Calculated properties

- germanium telluride, 2D sheet: HSE06@PBE calculated min. direct gap 1.207 eV